Relaxed structures from a DFT study of these cases:
- bis(acetylacetonato)dioxomolybdenum adsorbed on a full inhibitor layer of acetylacetone (enol) (bound by Hacac → C5H7O2* + ½ H2; 2.7 per nm²) on bare W(110)
- the reaction MoO2(acac)2 → MoO(acac)2* + O* (MoO2(acac)2 = bis(acetylacetonato)dioxomolybdenum) at a full inhibitor layer of acetylacetone (enol) (bound by Hacac → C5H7O2* + ½ H2; 2.7 per nm²) on bare W(110)
- the reaction MoO2(acac)2 → C10H13MoO6* + H* (by C-H scission; MoO2(acac)2 = bis(acetylacetonato)dioxomolybdenum) at a full inhibitor layer of acetylacetone (enol) (bound by Hacac → C5H7O2* + ½ H2; 2.7 per nm²) on bare W(110)
- bis(acetylacetonato)dioxomolybdenum adsorbed on a full inhibitor layer of acetylacetone (enol) (bound by Hacac → C5H7O2* + ½ H2; 2.7 per nm²), less one molecule per cell, on bare W(110)
- the reaction MoO2(acac)2 → C10H13MoO6* + H* (by C-H scission; MoO2(acac)2 = bis(acetylacetonato)dioxomolybdenum) at a full inhibitor layer of acetylacetone (enol) (bound by Hacac → C5H7O2* + ½ H2; 2.7 per nm²), less one molecule per cell, on bare W(110)

They can include metastable forms and reference structures, such as a clean host or a free molecule. Learned potentials proposed many of the starting structures, and made any amorphous part.

A slab (C30H42MoO14W84), relaxed in r2SCAN+rVV10 with the first 42 atoms held:
171
Lattice="12.9382 0 0 -5.9863 11.47 0 0 0 30" pbc="T T F"
W 3.862 0.273 6
W 11.586 0.819 6
W 6.373 1.365 6
W 1.159 1.912 6
W 8.883 2.458 6
W 3.669 3.004 6
W -1.545 3.55 6
W 6.179 4.096 6
W 0.965 4.643 6
W 8.69 5.189 6
W 3.476 5.735 6
W -1.738 6.281 6
W 5.986 6.827 6
W 0.772 7.374 6
W 8.497 7.92 6
W 3.283 8.466 6
W -1.931 9.012 6
W 5.793 9.558 6
W 0.579 10.104 6
W -4.635 10.651 6
W 3.09 11.197 6
W 0 0 8.235
W 7.724 0.546 8.235
W 2.51 1.092 8.235
W 10.235 1.639 8.235
W 5.021 2.185 8.235
W -0.193 2.731 8.235
W 7.531 3.277 8.235
W 2.317 3.823 8.235
W 10.042 4.37 8.235
W 4.828 4.916 8.235
W -0.386 5.462 8.235
W 7.338 6.008 8.235
W 2.124 6.554 8.235
W -3.09 7.101 8.235
W 4.635 7.647 8.235
W -0.579 8.193 8.235
W 7.145 8.739 8.235
W 1.931 9.285 8.235
W -3.283 9.832 8.235
W 4.441 10.378 8.235
W -0.772 10.924 8.235
W 8.67 5.19 10.444
W 0.753 7.376 10.43
W -1.92 8.997 10.449
W 5.781 9.563 10.44
W 3.839 0.277 10.466
W 11.6 0.828 10.451
W 6.367 1.347 10.516
W 1.152 1.895 10.504
W 8.861 2.457 10.464
W 3.653 3.006 10.469
W -1.54 3.53 10.497
W 6.163 4.062 10.49
W 0.945 4.643 10.465
W 3.476 5.716 10.508
W -1.752 6.258 10.465
W 5.98 6.823 10.466
W 8.517 7.924 10.49
W 3.268 8.445 10.457
W 0.599 10.116 10.482
W -4.638 10.632 10.518
W 3.103 11.188 10.45
W 4.44 10.299 12.53
W 2.517 1.03 12.624
W 7.56 3.257 12.631
W -0.386 5.471 12.627
W 7.357 5.967 12.585
W 2.069 6.573 12.634
W -0.57 8.146 12.564
W -0.812 10.888 12.641
W 7.864 0.514 12.709
W 10.208 1.598 12.655
W -0.132 2.778 12.737
W 2.268 3.792 12.721
W 9.979 4.363 12.673
W 4.918 4.945 12.707
W -3.096 7.096 12.679
W 4.664 7.615 12.684
W 7.053 8.7 12.652
W 1.891 9.284 12.671
W -3.169 9.786 12.73
W 4.975 2.104 12.813
W 6.909 11.389 12.83
O 4.114 3.725 14.149
O 11.997 1.489 14.154
O 7.493 1.906 14.249
O -0.644 4.199 14.28
O 4.588 6.369 14.341
O -3.545 8.416 14.332
O 1.518 10.65 14.334
O -3.605 11.161 14.286
C 2.377 5.344 14.601
C 3.211 6.564 14.615
C 8.004 8.42 14.643
C 0.129 10.695 14.639
C 5.511 0.553 14.744
C 10.694 1.628 14.728
C 6.14 1.886 14.698
C 10.218 2.998 14.731
C -2.015 4.273 14.685
C 2.837 3.956 14.77
C 7.408 9.734 14.81
C -4.95 11.079 14.759
H 9.257 3.067 15.233
H 1.457 5.476 15.166
H 7.856 6.336 15.176
H 4.592 0.532 15.327
H 0.055 8.667 15.359
H 6.489 9.697 15.387
H 4.617 11.119 15.527
H -1.807 6.198 15.621
C 7.592 7.322 15.588
H 3.536 8.454 15.571
C -0.301 9.664 15.642
H 6.27 3.777 15.717
H 6.513 7.336 15.742
H -1.387 9.624 15.692
C 10.323 0.67 15.808
H 0.885 1.506 15.769
C 3.034 7.503 15.775
H 9.237 0.688 15.918
C 6.053 2.728 15.942
C -2.191 5.201 15.852
C 0.857 0.444 15.996
H 1.979 7.696 15.959
H 2.913 2.248 16.057
C 2.652 3.306 16.096
H 9.688 5.285 16.104
H 5.073 2.67 16.404
H 1.608 3.408 16.395
H -0.094 0.223 16.475
H 8.102 7.412 16.556
H 0.079 9.889 16.646
H 1.658 0.213 16.709
H 6.796 2.362 16.663
H -1.645 4.82 16.724
H 3.457 7.063 16.687
H -3.248 9.191 16.705
H 10.783 0.92 16.774
H 3.258 3.805 16.862
H 2.302 10.225 17.128
O 0.6 5.946 17.26
C -3.133 9.249 17.793
H -2.523 10.129 18.005
O -1.183 7.949 18.055
H -4.121 9.356 18.238
C 2.494 10.268 18.204
C -2.421 8.021 18.274
H 3.504 9.881 18.358
O 1.527 8.165 18.521
H 2.444 11.3 18.546
Mo 0.349 6.562 18.825
C -3.151 6.992 18.906
C 1.518 9.391 18.92
H 8.718 7.108 19.016
H 9.613 3.834 19.112
O -1.317 5.539 19.292
C -2.582 5.801 19.314
C 9.515 4.67 19.809
O 1.357 5.655 19.838
H 8.466 4.947 19.891
C 0.707 9.878 19.93
H 0.775 10.928 20.175
O -0.264 7.815 20.528
C -0.126 9.054 20.715
H 9.89 4.329 20.775
H -1.965 9.505 21.667
C -0.898 9.646 21.856
H -0.693 10.704 21.999
H -0.664 9.096 22.769

A slab (C30H42MoO14W84), relaxed in r2SCAN+rVV10 with the first 42 atoms held:
171
Lattice="12.9382 0 0 -5.9863 11.47 0 0 0 30" pbc="T T F"
W 3.862 0.273 6
W 11.586 0.819 6
W 6.373 1.365 6
W 1.159 1.912 6
W 8.883 2.458 6
W 3.669 3.004 6
W -1.545 3.55 6
W 6.179 4.096 6
W 0.965 4.643 6
W 8.69 5.189 6
W 3.476 5.735 6
W -1.738 6.281 6
W 5.986 6.827 6
W 0.772 7.374 6
W 8.497 7.92 6
W 3.283 8.466 6
W -1.931 9.012 6
W 5.793 9.558 6
W 0.579 10.104 6
W -4.635 10.651 6
W 3.09 11.197 6
W 0 0 8.235
W 7.724 0.546 8.235
W 2.51 1.092 8.235
W 10.235 1.639 8.235
W 5.021 2.185 8.235
W -0.193 2.731 8.235
W 7.531 3.277 8.235
W 2.317 3.823 8.235
W 10.042 4.37 8.235
W 4.828 4.916 8.235
W -0.386 5.462 8.235
W 7.338 6.008 8.235
W 2.124 6.554 8.235
W -3.09 7.101 8.235
W 4.635 7.647 8.235
W -0.579 8.193 8.235
W 7.145 8.739 8.235
W 1.931 9.285 8.235
W -3.283 9.832 8.235
W 4.441 10.378 8.235
W -0.772 10.924 8.235
W 8.67 5.189 10.444
W 0.754 7.375 10.43
W -1.92 8.997 10.45
W 5.781 9.562 10.44
W 3.839 0.276 10.465
W 11.6 0.827 10.452
W 6.367 1.347 10.516
W 1.152 1.895 10.503
W 8.861 2.456 10.464
W 3.653 3.006 10.469
W -1.54 3.53 10.498
W 6.163 4.062 10.491
W 0.945 4.643 10.465
W 3.476 5.715 10.509
W -1.751 6.258 10.465
W 5.98 6.822 10.467
W 8.517 7.924 10.489
W 3.267 8.445 10.458
W 0.599 10.116 10.483
W -4.638 10.631 10.519
W 3.102 11.188 10.45
W 4.442 10.3 12.532
W 2.516 1.029 12.623
W 7.559 3.256 12.631
W -0.384 5.471 12.626
W 7.358 5.967 12.585
W 2.069 6.572 12.634
W -0.571 8.147 12.563
W -0.811 10.889 12.642
W 7.864 0.513 12.71
W 10.207 1.598 12.655
W -0.131 2.778 12.736
W 2.27 3.791 12.72
W 9.98 4.362 12.674
W 4.917 4.945 12.708
W -3.094 7.093 12.679
W 4.665 7.614 12.684
W 7.055 8.698 12.654
W 1.892 9.284 12.672
W -3.167 9.782 12.731
W 4.975 2.102 12.814
W 6.91 11.386 12.831
O 4.114 3.724 14.149
O 12 1.488 14.153
O 7.496 1.904 14.249
O -0.645 4.198 14.276
O 4.587 6.37 14.343
O -3.541 8.411 14.333
O 1.516 10.65 14.334
O -3.606 11.158 14.283
C 2.378 5.343 14.604
C 3.21 6.563 14.617
C 8.008 8.417 14.646
C 0.127 10.697 14.64
C 5.511 0.557 14.742
C 10.697 1.626 14.727
C 6.143 1.889 14.697
C 10.221 2.995 14.732
C -2.015 4.271 14.685
C 2.838 3.954 14.771
C 7.415 9.729 14.82
C -4.948 11.075 14.763
H 9.26 3.063 15.235
H 1.457 5.474 15.169
H 7.852 6.33 15.167
H 4.592 0.538 15.327
H 0.049 8.671 15.366
H 6.496 9.692 15.398
H 4.624 11.117 15.527
H -1.808 6.197 15.618
C 7.593 7.315 15.585
H 3.523 8.459 15.569
C -0.304 9.67 15.646
H 6.274 3.779 15.717
H 6.514 7.333 15.743
H -1.39 9.633 15.697
C 10.328 0.668 15.809
H 0.884 1.507 15.763
C 3.031 7.503 15.776
H 9.243 0.685 15.922
C 6.057 2.731 15.942
C -2.189 5.199 15.852
C 0.861 0.446 15.995
H 1.974 7.686 15.965
H 2.916 2.246 16.058
C 2.656 3.304 16.097
H 9.691 5.282 16.107
H 5.077 2.672 16.404
H 1.613 3.407 16.4
H -0.089 0.223 16.478
H 8.107 7.396 16.552
H 0.078 9.897 16.649
H 1.664 0.221 16.707
H 6.8 2.364 16.663
H -1.64 4.821 16.723
H 3.461 7.068 16.688
H -3.252 9.187 16.701
H 10.79 0.918 16.773
H 3.265 3.803 16.861
H 2.306 10.22 17.128
O 0.598 5.938 17.281
C -3.146 9.243 17.79
H -2.54 10.124 18.009
O -1.197 7.943 18.052
H -4.138 9.347 18.228
C 2.496 10.263 18.204
C -2.435 8.016 18.275
H 3.503 9.867 18.359
O 1.517 8.166 18.526
H 2.455 11.295 18.544
Mo 0.337 6.566 18.84
C -3.163 6.992 18.915
C 1.512 9.394 18.918
H 8.706 7.109 19.026
H 9.626 3.822 19.176
O -1.329 5.543 19.311
C -2.593 5.805 19.333
C 9.504 4.679 19.843
H 8.452 4.947 19.895
O 1.34 5.67 19.866
C 0.697 9.891 19.92
H 0.766 10.942 20.158
O -0.284 7.836 20.528
C -0.148 9.076 20.703
H 9.863 4.374 20.827
H -2 9.609 21.579
C -0.937 9.683 21.824
H -0.683 10.725 22.002
H -0.78 9.099 22.732

A slab (C30H42MoO14W84), relaxed in r2SCAN+rVV10 with the first 42 atoms held:
171
Lattice="12.9382 0 0 -5.9863 11.47 0 0 0 30" pbc="T T F"
W 3.862 0.273 6
W 11.586 0.819 6
W 6.373 1.365 6
W 1.159 1.912 6
W 8.883 2.458 6
W 3.669 3.004 6
W -1.545 3.55 6
W 6.179 4.096 6
W 0.965 4.643 6
W 8.69 5.189 6
W 3.476 5.735 6
W -1.738 6.281 6
W 5.986 6.827 6
W 0.772 7.374 6
W 8.497 7.92 6
W 3.283 8.466 6
W -1.931 9.012 6
W 5.793 9.558 6
W 0.579 10.104 6
W -4.635 10.651 6
W 3.09 11.197 6
W 0 0 8.235
W 7.724 0.546 8.235
W 2.51 1.092 8.235
W 10.235 1.639 8.235
W 5.021 2.185 8.235
W -0.193 2.731 8.235
W 7.531 3.277 8.235
W 2.317 3.823 8.235
W 10.042 4.37 8.235
W 4.828 4.916 8.235
W -0.386 5.462 8.235
W 7.338 6.008 8.235
W 2.124 6.554 8.235
W -3.09 7.101 8.235
W 4.635 7.647 8.235
W -0.579 8.193 8.235
W 7.145 8.739 8.235
W 1.931 9.285 8.235
W -3.283 9.832 8.235
W 4.441 10.378 8.235
W -0.772 10.924 8.235
W 8.657 5.198 10.426
W -1.754 6.273 10.433
W 0.757 7.369 10.433
W -1.92 9.003 10.444
W 3.848 0.277 10.474
W 11.576 0.81 10.49
W 6.376 1.343 10.503
W 1.153 1.887 10.484
W 8.862 2.46 10.461
W 3.663 3.002 10.466
W -1.543 3.531 10.486
W 6.162 4.067 10.477
W 0.943 4.646 10.459
W 3.474 5.71 10.5
W 5.98 6.82 10.46
W 8.508 7.934 10.486
W 3.283 8.461 10.477
W 5.784 9.571 10.464
W 0.605 10.112 10.475
W -4.635 10.637 10.52
W 3.118 11.194 10.486
W -0.571 8.12 12.545
W 2.514 1.013 12.642
W 7.535 3.257 12.635
W 9.999 4.415 12.583
W 7.351 5.961 12.59
W 2.063 6.55 12.64
W -3.104 7.107 12.646
W 4.676 7.598 12.643
W 7.832 0.561 12.671
W 10.209 1.638 12.722
W -0.118 2.769 12.685
W 2.277 3.739 12.659
W 4.918 4.955 12.738
W -0.416 5.453 12.65
W 7.097 8.695 12.658
W 1.885 9.26 12.666
W -3.151 9.787 12.725
W -0.803 10.887 12.671
W 5 2.13 12.791
W 4.393 10.292 12.791
W 6.917 11.442 12.787
H 5.416 8.885 13.745
O 11.987 1.609 14.155
O 4.171 3.679 14.152
O 1.242 10.652 14.159
O 7.557 1.91 14.288
O -0.412 4.234 14.331
O 4.436 6.344 14.318
O -3.426 8.385 14.332
O -3.573 11.165 14.286
C 10.285 3.301 14.519
C -1.775 4.488 14.576
C 2.323 5.162 14.569
C 3.052 6.425 14.621
C 6.206 1.956 14.711
C 2.862 3.807 14.713
C 8.152 8.396 14.703
C -0.072 10.779 14.698
C -4.936 11.031 14.737
C 5.463 0.69 14.773
C 10.735 1.923 14.814
H 5.074 10.913 14.838
C 7.536 9.65 14.885
H 7.904 6.259 14.977
C 4.053 10.521 15.036
H 9.362 3.46 15.076
H 1.376 5.213 15.095
H 3.341 11.332 15.053
H 4.545 0.763 15.351
H -0.138 8.77 15.398
H 6.612 9.57 15.45
C 7.697 7.209 15.506
H 2.846 8.343 15.529
H -1.442 6.38 15.551
H 6.359 3.894 15.654
C -1.943 5.427 15.742
H 6.629 7.263 15.716
C -0.432 9.77 15.739
H 0.759 1.438 15.775
C 2.725 7.299 15.789
C 6.128 2.858 15.916
H 9.941 5.627 15.926
H -1.513 9.771 15.88
C 0.85 0.377 15.987
H 2.966 2.087 15.999
C 2.681 3.139 16.033
H 1.682 7.151 16.073
C 10.679 1.632 16.287
H 1.631 3.201 16.317
C 4.065 9.899 16.334
H 5.153 2.835 16.389
H 12.896 0.045 16.514
H 8.227 7.159 16.464
H 11.027 0.65 16.579
H 9.645 1.733 16.624
H 6.87 2.511 16.645
H -1.509 4.978 16.644
H 3.37 7.059 16.642
H 1.702 0.216 16.656
O 5.047 9.183 16.73
H 0.06 9.964 16.699
H 11.279 2.381 16.819
H 3.267 3.654 16.803
H 2.2 10.859 16.835
H -3.211 9.175 17.18
C 2.953 10.173 17.197
O 5.468 6.771 18.059
O 7.385 8.767 18.14
C -3.285 9.301 18.264
C 2.753 9.576 18.408
C -4.704 9.624 18.608
H -2.592 10.073 18.593
H -3.01 8.344 18.715
Mo 5.498 8.343 18.707
H 0.904 10.607 18.791
O 3.569 8.708 18.949
O 5.561 10.567 19.05
C 1.543 9.85 19.242
C -5.041 10.767 19.298
H 0.974 8.927 19.38
C 6.563 11.232 19.405
H 0.046 1.869 19.454
H -4.244 11.421 19.623
H 11.278 1.437 19.774
C 12.315 1.149 19.931
H 1.857 10.182 20.233
O 5.873 8.159 20.349
H -0.406 1.169 21.002

A slab (C30H42MoO14W84), relaxed in r2SCAN+rVV10 with the first 42 atoms held:
171
Lattice="12.9382 0 0 -5.9863 11.47 0 0 0 30" pbc="T T F"
W 3.862 0.273 6
W 11.586 0.819 6
W 6.373 1.365 6
W 1.159 1.912 6
W 8.883 2.458 6
W 3.669 3.004 6
W -1.545 3.55 6
W 6.179 4.096 6
W 0.965 4.643 6
W 8.69 5.189 6
W 3.476 5.735 6
W -1.738 6.281 6
W 5.986 6.827 6
W 0.772 7.374 6
W 8.497 7.92 6
W 3.283 8.466 6
W -1.931 9.012 6
W 5.793 9.558 6
W 0.579 10.104 6
W -4.635 10.651 6
W 3.09 11.197 6
W 0 0 8.235
W 7.724 0.546 8.235
W 2.51 1.092 8.235
W 10.235 1.639 8.235
W 5.021 2.185 8.235
W -0.193 2.731 8.235
W 7.531 3.277 8.235
W 2.317 3.823 8.235
W 10.042 4.37 8.235
W 4.828 4.916 8.235
W -0.386 5.462 8.235
W 7.338 6.008 8.235
W 2.124 6.554 8.235
W -3.09 7.101 8.235
W 4.635 7.647 8.235
W -0.579 8.193 8.235
W 7.145 8.739 8.235
W 1.931 9.285 8.235
W -3.283 9.832 8.235
W 4.441 10.378 8.235
W -0.772 10.924 8.235
W 11.577 0.816 10.428
W 3.269 8.46 10.439
W 5.784 9.569 10.44
W 3.087 11.196 10.436
W 3.853 0.304 10.477
W 6.37 1.344 10.523
W 1.148 1.91 10.525
W 8.865 2.478 10.47
W 3.669 3.024 10.495
W -1.56 3.55 10.49
W 6.167 4.062 10.477
W 0.944 4.639 10.462
W 8.693 5.198 10.456
W 3.464 5.718 10.505
W -1.747 6.272 10.478
W 5.987 6.835 10.452
W 0.743 7.353 10.481
W 8.519 7.948 10.476
W -1.913 9.002 10.454
W 0.593 10.094 10.471
W -4.632 10.651 10.514
W 4.435 10.296 12.525
W 10.231 1.569 12.626
W -0.246 2.716 12.636
W 7.552 3.286 12.601
W 7.365 5.967 12.559
W -3.137 7.089 12.629
W 1.922 9.277 12.631
W -0.789 10.788 12.62
W 7.82 0.545 12.687
W 2.582 1.085 12.661
W 4.948 4.913 12.68
W -0.428 5.416 12.721
W 2.231 6.594 12.654
W 4.682 7.634 12.68
W -0.509 8.131 12.698
W 7.068 8.754 12.656
W -3.181 9.827 12.68
W 2.225 3.856 12.799
W 10.018 4.419 12.799
W 6.918 11.439 12.816
W 4.949 2.188 12.901
O 0.519 4.008 13.946
O 6.896 1.836 14.082
O 11.718 1.457 14.197
O -3.682 8.477 14.172
O 4.906 6.388 14.306
O -0.317 6.755 14.281
O 1.705 10.625 14.297
O -3.535 11.22 14.292
O 4.603 3.818 14.374
C 2.715 5.364 14.569
C 3.553 6.591 14.609
C 7.924 8.536 14.648
H 4.794 10.39 14.649
C 3.248 3.974 14.73
C 7.394 9.882 14.75
C 0.401 10.342 14.697
C -4.901 11.207 14.693
C -0.526 11.422 14.725
C 10.426 1.102 14.776
C 5.694 1.401 14.811
O 10.2 4.167 14.849
H 1.809 5.488 15.162
H -1.452 11.17 15.236
H 7.942 6.526 15.329
C 4.414 11.179 15.336
H 6.508 9.881 15.371
H 0.884 8.386 15.453
H 0.896 1.664 15.644
C 9.672 2.016 15.635
C 9.454 3.345 15.626
H 7.476 4.105 15.593
Mo -1.309 5.618 15.553
H 3.389 10.911 15.578
H 6.472 7.413 15.73
C 7.555 7.497 15.658
H 3.853 8.427 15.7
C 0.356 9.285 15.748
C 0.881 0.607 15.897
H 3.091 2.221 15.938
C 3.43 7.431 15.853
C 2.883 3.287 16.005
O -2.227 7.393 15.983
H -0.663 9.001 15.969
H -2.863 9.792 16.016
C 5.728 1.92 16.222
H 1.824 3.433 16.192
H 2.392 7.531 16.153
H 5.027 11.074 16.242
H 8.966 1.469 16.255
H 5.701 3.004 16.283
O -0.565 3.8 16.342
C 8.294 3.98 16.316
H -0.079 0.394 16.356
H 1.667 0.402 16.635
H 6.637 1.55 16.711
H 8.54 4.967 16.692
H 3.981 6.937 16.665
H 7.962 7.705 16.655
H 0.823 9.695 16.656
H 4.878 1.515 16.771
H 3.447 3.71 16.846
O 0.112 6.43 16.837
C -2.856 9.423 17.037
H 7.934 3.359 17.133
C -2.572 7.951 17.076
O -2.318 5.159 17.368
H -3.822 9.635 17.504
H 11.688 1.796 17.606
C -0.207 3.647 17.557
H -2.094 9.96 17.612
C 0.596 5.945 17.913
C -0.502 2.321 18.196
H 0.402 1.71 18.263
C 0.425 4.626 18.329
C -2.743 7.271 18.291
H 1.482 7.857 18.278
C -2.658 5.891 18.357
C 1.341 6.909 18.793
H 2.307 6.503 19.094
H -0.872 2.475 19.212
H -3.068 7.831 19.157
H 0.786 4.348 19.312
H 9.177 4.383 19.369
C 9.924 5.144 19.606
H 0.76 7.09 19.702
H -2.127 4.622 19.972
H 9.544 5.802 20.386

A slab (C30H42MoO14W84), relaxed in r2SCAN+rVV10 with the first 42 atoms held:
171
Lattice="12.9382 0 0 -5.9863 11.47 0 0 0 30" pbc="T T F"
W 3.862 0.273 6
W 11.586 0.819 6
W 6.373 1.365 6
W 1.159 1.912 6
W 8.883 2.458 6
W 3.669 3.004 6
W -1.545 3.55 6
W 6.179 4.096 6
W 0.965 4.643 6
W 8.69 5.189 6
W 3.476 5.735 6
W -1.738 6.281 6
W 5.986 6.827 6
W 0.772 7.374 6
W 8.497 7.92 6
W 3.283 8.466 6
W -1.931 9.012 6
W 5.793 9.558 6
W 0.579 10.104 6
W -4.635 10.651 6
W 3.09 11.197 6
W 0 0 8.235
W 7.724 0.546 8.235
W 2.51 1.092 8.235
W 10.235 1.639 8.235
W 5.021 2.185 8.235
W -0.193 2.731 8.235
W 7.531 3.277 8.235
W 2.317 3.823 8.235
W 10.042 4.37 8.235
W 4.828 4.916 8.235
W -0.386 5.462 8.235
W 7.338 6.008 8.235
W 2.124 6.554 8.235
W -3.09 7.101 8.235
W 4.635 7.647 8.235
W -0.579 8.193 8.235
W 7.145 8.739 8.235
W 1.931 9.285 8.235
W -3.283 9.832 8.235
W 4.441 10.378 8.235
W -0.772 10.924 8.235
W 11.578 0.816 10.421
W 3.269 8.456 10.439
W 5.782 9.566 10.444
W 3.088 11.192 10.438
W 3.849 0.301 10.48
W 6.368 1.344 10.522
W 1.151 1.906 10.519
W 8.857 2.461 10.455
W 3.666 3.029 10.498
W -1.56 3.546 10.486
W 6.163 4.064 10.48
W 0.951 4.64 10.453
W 8.688 5.198 10.464
W 3.467 5.718 10.507
W -1.749 6.272 10.487
W 5.99 6.834 10.455
W 0.746 7.357 10.464
W 8.516 7.941 10.479
W -1.919 8.989 10.474
W 0.591 10.1 10.47
W -4.632 10.642 10.519
W 4.432 10.306 12.521
W 10.228 1.585 12.639
W -0.243 2.724 12.627
W 7.557 3.275 12.61
W 7.388 5.982 12.566
W 2.189 6.602 12.649
W 1.902 9.264 12.627
W -0.795 10.807 12.615
W 7.822 0.527 12.699
W 2.582 1.094 12.658
W 9.947 4.305 12.715
W 4.939 4.924 12.69
W -0.377 5.442 12.662
W -3.096 7.065 12.712
W 4.678 7.628 12.68
W -0.538 8.144 12.665
W 7.072 8.741 12.654
W -3.184 9.817 12.707
W 2.194 3.857 12.814
W 6.913 11.422 12.803
W 4.941 2.185 12.9
O 0.441 4.048 13.955
O 6.957 1.833 14.092
O -1.306 6.718 14.07
O 11.772 1.478 14.162
O 4.859 6.4 14.323
O -3.623 8.49 14.254
O 1.662 10.593 14.314
O -3.553 11.224 14.286
O 4.538 3.824 14.358
C 2.662 5.383 14.583
C 3.499 6.607 14.601
C 3.189 3.989 14.741
C 7.955 8.541 14.652
C 0.334 10.372 14.684
H 4.766 10.537 14.733
C -4.919 11.207 14.69
C 5.453 0.015 14.766
C 10.476 1.24 14.789
C 5.736 1.456 14.813
C 7.396 9.877 14.754
O 10.34 4.498 14.881
H 1.759 5.503 15.184
H 0.605 8.305 15.238
H -1.476 11.263 15.261
H 7.926 6.534 15.353
H 6.498 9.866 15.36
C 4.398 11.34 15.404
H 0.88 1.677 15.606
C 9.81 2.247 15.608
C 9.618 3.588 15.615
H 3.835 8.462 15.639
C 0.152 9.223 15.614
H 3.355 11.111 15.616
H 7.648 4.372 15.711
H 6.466 7.448 15.723
C 7.552 7.514 15.666
C 3.349 7.497 15.807
H -0.901 9.026 15.774
C 0.862 0.624 15.881
H 3.083 2.236 15.949
C 2.852 3.299 16.02
Mo -1.447 5.816 16.012
H 2.3 7.67 16.033
C 5.794 2.031 16.202
H 5.807 3.119 16.206
H 1.79 3.42 16.208
H 9.099 1.752 16.264
H -3.217 9.826 16.299
H 4.978 11.239 16.331
H -0.094 0.422 16.355
C 8.485 4.178 16.395
O -2.354 7.522 16.372
H 1.654 0.434 16.614
O -0.498 4.14 16.574
H 0.623 9.457 16.581
H 6.699 1.655 16.697
H 3.82 7.009 16.67
H 7.952 7.728 16.665
H 4.938 1.687 16.78
H 3.409 3.735 16.859
H 8.752 5.119 16.869
O 0.028 6.745 17.081
H 8.138 3.488 17.162
C -2.952 9.598 17.329
C -2.66 8.138 17.472
H -2.058 10.181 17.578
C 0.039 3.96 17.738
H -0.853 2.037 17.851
O -2.179 5.38 17.876
H 0.907 2.021 18.026
H -3.752 9.911 18.002
C 0.667 6.307 18.107
C -0.004 2.567 18.28
H 2.171 7.812 18.327
C 0.661 4.966 18.477
C -2.746 7.504 18.702
C -2.551 6.129 18.844
C 1.377 7.347 18.916
H 0.667 8.136 19.181
H -0.088 2.588 19.367
H 1.159 4.68 19.395
H -3.05 8.085 19.562
H 1.813 6.928 19.822
H 9.281 4.74 20.019
C -2.807 5.418 20.135
H -1.939 4.806 20.39
H -3.02 6.111 20.947

A slab (C20H28O8W84), relaxed in r2SCAN+rVV10 with the first 42 atoms held:
140
Lattice="12.9382 0 0 -5.9863 11.47 0 0 0 25" pbc="T T F"
W 3.862 0.273 6
W 11.586 0.819 6
W 6.373 1.365 6
W 1.159 1.912 6
W 8.883 2.458 6
W 3.669 3.004 6
W -1.545 3.55 6
W 6.179 4.096 6
W 0.965 4.643 6
W 8.69 5.189 6
W 3.476 5.735 6
W -1.738 6.281 6
W 5.986 6.827 6
W 0.772 7.374 6
W 8.497 7.92 6
W 3.283 8.466 6
W -1.931 9.012 6
W 5.793 9.558 6
W 0.579 10.104 6
W -4.635 10.651 6
W 3.09 11.197 6
W 0 0 8.235
W 7.724 0.546 8.235
W 2.51 1.092 8.235
W 10.235 1.639 8.235
W 5.021 2.185 8.235
W -0.193 2.731 8.235
W 7.531 3.277 8.235
W 2.317 3.823 8.235
W 10.042 4.37 8.235
W 4.828 4.916 8.235
W -0.386 5.462 8.235
W 7.338 6.008 8.235
W 2.124 6.554 8.235
W -3.09 7.101 8.235
W 4.635 7.647 8.235
W -0.579 8.193 8.235
W 7.145 8.739 8.235
W 1.931 9.285 8.235
W -3.283 9.832 8.235
W 4.441 10.378 8.235
W -0.772 10.924 8.235
W 11.59 0.819 10.436
W 0.953 4.662 10.438
W 0.755 7.38 10.431
W -1.921 8.994 10.444
W 5.787 9.561 10.446
W 3.84 0.282 10.465
W 6.372 1.349 10.528
W 1.151 1.903 10.503
W 8.879 2.459 10.496
W 3.654 3.018 10.475
W -1.562 3.526 10.474
W 6.158 4.061 10.493
W 8.682 5.184 10.464
W 3.471 5.718 10.517
W -1.757 6.251 10.46
W 5.983 6.818 10.47
W 8.512 7.921 10.483
W 3.269 8.449 10.46
W 0.596 10.117 10.48
W -4.635 10.626 10.503
W 3.102 11.205 10.468
W 4.429 10.304 12.545
W 2.544 1.06 12.611
W -0.147 2.79 12.621
W 7.549 3.268 12.618
W -0.426 5.443 12.562
W 7.343 5.97 12.595
W -0.576 8.141 12.566
W -0.83 10.863 12.64
W 7.845 0.527 12.72
W 4.898 4.946 12.718
W 2.071 6.595 12.664
W -3.099 7.089 12.661
W 4.665 7.626 12.683
W 7.061 8.667 12.652
W 1.874 9.28 12.657
W -3.19 9.782 12.723
W 10.275 1.626 12.783
W 4.941 2.095 12.835
W 2.202 3.849 12.755
W 10.006 4.353 12.782
W 6.916 11.393 12.782
O 12.088 1.465 13.881
O 7.283 1.905 14.186
O 4.083 3.745 14.166
O -3.724 11.165 14.227
O 4.568 6.384 14.346
O -3.523 8.415 14.315
O 1.414 10.616 14.302
C 2.36 5.364 14.634
C 3.195 6.581 14.642
C 8.046 8.387 14.676
C 0.038 10.641 14.665
H 4.819 10.753 14.703
C 5.422 0.479 14.815
C 5.988 1.825 14.76
C 2.809 3.963 14.785
O 9.835 4.246 14.78
C -5.051 11.029 14.751
C 9.896 1.257 14.878
C 7.405 9.655 14.857
H 1.436 5.504 15.192
H 8.022 6.291 15.185
H -0.064 8.577 15.265
H 4.486 0.434 15.367
H 6.48 9.576 15.42
H 3.162 10.782 15.361
C 4.112 11.322 15.358
C 7.696 7.255 15.605
H 3.546 8.461 15.614
H 0.819 1.489 15.666
C -0.333 9.569 15.651
H 6.111 3.722 15.767
H 6.619 7.209 15.77
C 3.04 7.513 15.813
H -1.408 9.575 15.833
C 0.721 0.443 15.943
C 9.738 2.164 15.914
C 9.729 3.562 15.855
H 2.868 2.221 16.023
C 5.956 2.667 16.006
H 1.987 7.722 16.003
C 2.621 3.28 16.095
H 12.655 0.304 16.34
H 1.577 3.368 16.398
H 4.541 11.261 16.366
H 5.013 2.562 16.532
H 8.209 7.377 16.568
H 0.196 9.718 16.602
H 1.444 0.201 16.732
H 6.761 2.334 16.672
H 3.479 7.064 16.714
H 9.696 1.772 16.931
H 3.241 3.744 16.871
C 9.592 4.377 17.104
H -2.691 5.248 17.056
H 8.565 4.749 17.178
H 9.81 3.792 17.996
